Computed values

| crystal | functional | valence band offset Ev(BaBr2) − Ev(BaSnO3) [eV] | conduction band offset Ec(BaBr2) − Ec(BaSnO3) [eV] |
|---|---|---|---|
| BaBr2 (001)/BaSnO3 (100) | r²SCAN+rVV10 with HSE06 band edges | 0.403 | 3.01 |